Calculated properties

Compound, System, Method, Remark, Initial-state Zn 1s binding-energy shift (relative to its element's mean in the defect-free film) [eV], Initial-state Zn 1s binding-energy shift (relative to the same atom without the defect) [eV]
low-density non-crystalline InGaZnO₄ (mass density 5.24 g/cm³), "Zn atom (with a share of the trapped electrons; neighbours O at 1.92 and 1.95 Å; nearest metal In at 2.53 Å; 2.09 Å from the defect) at an O vacancy (charge 0; the missing O was bonded to 2 In and 1 Zn; nearest metals In at 1.8 Å, Zn at 2.1 Å, In at 2.5 Å, Ga at 3.1 Å and Ga at 3.6 Å)", r2SCAN meta-GGA, not checked against measurements; a learned potential made the glass; with the core hole its sign may differ, 1.33, 0.75
amorphous indium zinc oxide with an atomic In:Zn ratio of 1:5, "Zn atom (bonded to 4 O; 3.55 Å from the defect) at interstitial H (charge -1; as H on metal; nearest metals Zn at 1.7 Å, Zn at 1.7 Å, In at 2.7 Å, In at 3.0 Å and Zn at 3.0 Å)", r2SCAN meta-GGA, "not checked against measurements; a learned potential made the glass; usually not the lowest form at this charge; without the cell's charged background, about 0.2 eV higher per unit of positive charge; with the core hole its sign may differ", 0.30, 0.10
amorphous phase of In-Ga-Zn-O with 1:1:2 cation stoichiometry, "Zn atom (bonded to 5 O; to 4 O without the defect; 2.92 Å from the defect) at interstitial H (charge +1; as a hydroxyl; nearest metals Zn at 2.5 Å, Zn at 2.6 Å, Zn at 2.6 Å, Zn at 2.9 Å and Zn at 3.0 Å)", r2SCAN meta-GGA, "not checked against measurements; a learned potential made the glass; includes a lasting rearrangement of the glass; without the cell's charged background, about 0.2 eV higher per unit of positive charge; with the core hole its sign may differ", 0.09, -0.20
amorphous phase of In-Ga-Zn-O with 1:3:2 cation stoichiometry, "Zn atom (bonded to 3 O and 1 H; to 3 O without the defect; 1.69 Å from the defect) at an O vacancy holding one H (charge +1; as H on metal; the missing O was bonded to 1 In, 1 Ga and 1 Zn; nearest metals Zn at 1.7 Å, Ga at 2.0 Å, In at 2.6 Å, Ga at 3.1 Å and Ga at 3.2 Å)", r2SCAN meta-GGA, "not checked against measurements; a learned potential made the glass; without the cell's charged background, about 0.2 eV higher per unit of positive charge; with the core hole its sign may differ", 1.12, 0.47
amorphous phase of In-Ga-Zn-O with 1:3:6 cation stoichiometry, "Zn atom (bonded to 4 O; 3.77 Å from the defect) at an O vacancy holding one H (charge -1; as H on metal; the missing O was bonded to 1 In, 2 Ga and 1 Zn; nearest metals Ga at 1.7 Å, Ga at 1.7 Å, Zn at 1.9 Å, In at 2.6 Å and Ga at 3.2 Å)", r2SCAN meta-GGA, "not checked against measurements; a learned potential made the glass; metals trap two of the electrons, and in HSE06 such forms are almost never as stable as charge +1; without the cell's charged background, about 0.2 eV higher per unit of positive charge; with the core hole its sign may differ", 0.32, -0.15
amorphous phase of In-Ga-Zn-O with 1:1:4 cation stoichiometry, "Zn atom (bonded to 4 O; 2.17 Å from the defect) at an O vacancy (charge 0; the missing O was bonded to 1 Ga and 3 Zn; nearest metals Zn at 1.5 Å, Ga at 1.6 Å, Zn at 2.2 Å, Zn at 2.6 Å and Zn at 2.8 Å)", r2SCAN meta-GGA, not checked against measurements; a learned potential made the glass; includes a lasting rearrangement of the glass; with the core hole its sign may differ, 0.14, 0.22
amorphous indium zinc oxide with an atomic In:Zn ratio of 1:1, "Zn atom (with a share of the trapped electrons; neighbours O at 1.99, 2.01 and 2.05 Å; nearest metal Zn at 2.64 Å; 1.55 Å from the defect) at an O vacancy (charge 0; the missing O was bonded to 1 In and 3 Zn; nearest metals Zn at 1.5 Å, Zn at 1.7 Å, Zn at 1.7 Å, Zn at 2.7 Å and In at 3.0 Å)", r2SCAN meta-GGA, not checked against measurements; a learned potential made the glass; it may ionize in a larger cell; includes a lasting rearrangement of the glass; with the core hole its sign may differ, 0.86, 0.74
amorphous phase of In-Ga-Zn-O with 5:1:6 cation stoichiometry, "Zn atom (bonded to 4 O; to 5 O without the defect; 2.61 Å from the defect) at an O vacancy (charge 0; the missing O was bonded to 2 In and 2 Zn; nearest metals In at 1.4 Å, Zn at 2.2 Å, Zn at 2.6 Å, Zn at 2.6 Å and In at 2.7 Å)", r2SCAN meta-GGA, not checked against measurements; a learned potential made the glass; with the core hole its sign may differ, 0.37, 0.27
amorphous phase of In-Ga-Zn-O with 3:1:2 cation stoichiometry, "Zn atom (bonded to 4 O; to 5 O without the defect; 3.70 Å from the defect) at an O vacancy holding one H (charge -1; as H on metal; the missing O was bonded to 3 In and 1 Zn; nearest metals In at 1.7 Å, In at 2.1 Å, In at 2.5 Å, In at 2.7 Å and Zn at 3.7 Å)", r2SCAN meta-GGA, "not checked against measurements; a learned potential made the glass; it may ionize in a larger cell; metals trap two of the electrons, and in HSE06 such forms are almost never as stable as charge +1; without the cell's charged background, about 0.2 eV higher per unit of positive charge; with the core hole its sign may differ", -0.18, 0.02